First-principles data

crystal & space group & theory & remark & result \\
\hline
Sr3Mg2Bi4 & C2/m & r2SCAN+rVV10 & - & interband ε$_{2}$ at 0.5 eV 2.9; interband ε$_{2}$ at 0.75 eV 2.3; interband ε$_{2}$ at 1 eV 2.0; interband ε$_{2}$ at 1.25 eV 2.3; interband ε$_{2}$ at 1.5 eV 2.9; interband ε$_{2}$ at 2 eV 5.6 \\
CaNi4Cu8 & I4/mmm & r2SCAN meta-GGA & metallic, and in good metals electrons carry most of the heat & bulk/shear modulus ratio 2.43; longitudinal sound velocity 5.23 km/s; transverse acoustic velocity 2.70 km/s; average speed of sound 3.02 km/s; Debye characteristic temperature 387 K; κ$_{min}$ 1.1 W/(m·K) \\